First-principles data

| formula | space group | case | theory | S–neighbour distance averaged over the 6 closest atoms [Å] |
|---|---|---|---|---|
| Nb₂Ta₂C₂TeS | Pmm2 | m/n superlattice, m = 1, n = 1 | PBE | 2.507 |